Computed values

- CuPt-ordered InSb₀.₅As₀.₅ (No. 160), (0001) surface plane, terminated by Sb over In: r2SCAN+rVV10 work function 5.76 eV
- TaMnGe (No. 189), (101̄0) surface plane, terminated by Mn over Ge: DFT (r2SCAN) work function 3.99 eV
- Ti₅AlSb₂ (No. 140), (100) surface plane, terminated by Ti over Sb: DFT (r2SCAN) work function 4.19 eV
- Mg₃MnNi₂ (No. 227), (110) surface plane, terminated by 2 Mg over Ni: DFT (r2SCAN) work function 3.22 eV
- antiperovskite La₃AlN (No. 221), (111) surface plane, terminated by N over La₃Al: r2SCAN+rVV10 work function 3.32 eV
- YZrAs₂ (No. 166), (101̄1) surface plane, terminated by As over Zr: DFT (r2SCAN) work function 5.13 eV
- NiCu (No. 194), (101̄1) surface plane, terminated by Ni over Cu: DFT (r2SCAN) work function 4.68 eV
- Li3PrBi2 (P-3m1), (01-11) surface, ending in Li over Bi: DFT (r2SCAN) work function 3.54 eV
- ScRuPdGa (No. 216), (100) surface plane, terminated by a half layer of RuPd over ScGa: DFT (r2SCAN) work function 3.69 eV
- Y3Zn4Si4 (Immm), (114) surface, ending in Si over Si and Zn: DFT (r2SCAN) work function 4.11 eV
- ScInGa₂ (No. 123), (100) surface plane, terminated by InGa over ScGa: DFT (r2SCAN) work function 4.20 eV
- CaY5Se6 (C2/m), (001) surface, ending in half a plane of CaY2 over 3 Se: DFT (r2SCAN) work function 3.08 eV
- DyZn₁₂ (No. 139), (100) surface plane, terminated by a half layer of Zn over Zn and 4 Zn: DFT (r2SCAN) work function 4.41 eV
- Nb6RhPd (Pm-3), (100) surface, ending in Nb2Rh over Nb: DFT (r2SCAN) work function 4.31 eV
- ZrCo₂Si₂ (No. 139), (001) surface plane, terminated by Si over 2 Co: DFT (r2SCAN) work function 4.56 eV
- Mo2Si (I4/mcm), (110) surface, ending in 2 Mo over Mo: DFT (r2SCAN) work function 4.33 eV
- MgCu₄Sn (No. 216), (110) surface plane, terminated by a half layer of Cu over MgCu₂Sn: DFT (r2SCAN) work function 4.22 eV
- Sr₅Cd₂Sb₅F (No. 63), (100) surface plane, terminated by Sr₅Cd₂Sb₅F over Sr₅Cd₂Sb₅F: r2SCAN+rVV10 work function 3.47 eV
- Hf₂NbIn (No. 123), (101) surface plane, terminated by Nb over Hf: DFT (r2SCAN) work function 3.64 eV
- Zr5BN4 (I4/m), (110) surface, ending in ZrN over ZrN and ZrB: DFT (r2SCAN) work function 2.25 eV
- BaMg₂Pt (No. 63), (100) surface plane, terminated by BaMg₂Pt over BaMg₂Pt: DFT (r2SCAN) work function 3.01 eV
- PdAuF₄ (No. 15), (010) surface plane, terminated by a half layer of Au over 2 F: DFT (r2SCAN) work function 7.43 eV
- MnIr₄ (No. 87), (101) surface plane, terminated by Mn over Ir: DFT (r2SCAN) work function 4.19 eV
- Heusler Ir₂MnGa, (100) surface plane, terminated by 2 Ir over MnGa: DFT (r2SCAN) work function 4.90 eV